Calculated properties

When Au on Si's site in diamond cubic Si (Fd-3m) (charge 0, spin 1/2, about C1 symmetry) is calculated with DD-PBE0 on HSE06 geometries (remark: not the lowest state that a search found; the ground state is unsure), the total gold spin population is 0.16 electrons and the total silicon spin population is 0.84 electrons.
When interstitial Au in monoclinic HfO2 (P21/c) (charge 0, spin 1/2, about C1 symmetry) is calculated with HSE06 (remark: this charge is never the stable one), the total gold spin population is 0.29 electrons, the total hafnium spin population is 0.17 electrons and the total oxygen spin population is 0.54 electrons.
We ran r2SCAN on HSE06 geometries on an Au_Si center in β-Si3N4 (charge -2, spin 1/2, about C1 symmetry) and found that its total gold spin population is 0.45 electrons, its total nitrogen spin population is 0.51 electrons and its total silicon spin population is 0.04 electrons.
When an Au_Si center in α-quartz SiO2 (P3221) (charge +1, spin 1, about C1 symmetry) is calculated with HSE06, the total gold spin population is 0.39 electrons, the total oxygen spin population is 1.63 electrons and the total silicon spin population is -0.02 electrons.